crystal; system; theory; result
solid Hf(C6H7N2)2(NMe2)2 (C6H7N2 has SMILES CN=c1cccc[n-]1); molecular crystal, space group Fdd2, 2 formula units per primitive cell, hypothetical packing copied from the Ti analogue; rev-vdW-DF2; "mean Hf–N bond distance 2.197 Å; shortest C···H contact between neighbouring molecules 2.71 Å; smallest intermolecular H–H separation 2.16 Å; shortest N···H contact between neighbouring molecules 2.85 Å"
solid Hf2(C6H18N4Si)2(NMe2)4 (C6H18N4Si has SMILES CN(C)[Si]([N-2])(N(C)C)N(C)C); molecular solid crystallizing in P21/c, primitive cell containing 2 formula units; rev-vdW-DF2; "mean Hf–N bond distance 2.160 Å; mean bridged Hf-Hf distance 3.191 Å; shortest C···H contact between neighbouring molecules 2.74 Å; smallest intermolecular H–H separation 2.22 Å; shortest N···H contact between neighbouring molecules 2.79 Å"